Computed values

At the HSE06 level, Ni12Fe3Mn in P4/mmm (remark: doubtful: it includes the strain energy of another functional's geometry) shows a formation energy of -0.24 eV per atom.
According to PBEsol, Co5WTa2 in Pmmm (external pressure of 12 GPa) has a volume of 11.9 Å³ per atom.
According to rVV10, C13H10N4Te5 in C2 has a volume of 14.8 Å³ per atom.
According to PET-MAD-S 1.6 (machine-learned potential), In3BN2As2 in Pmm2 has a formation energy of 0.20 eV per atom.